formula & method & remark & thermodynamic threshold energy at 0 K [eV] \\
\hline
gas-phase dissociative electron attachment e⁻ + Te(OH)(OMe) → Te(OMe)⁻ + OH & PBE0-D3(BJ)//ωB97X-D3(BJ) & not checked against measurements & 0.93 \\